TiMoCoAl in Pmmm, no. 47, +3% biaxial strain parallel to (010) by DFT-PBE (remark: without LO-TO splitting) → highest phonon wavenumber at q = 0 (without LO–TO splitting) 345 cm^-1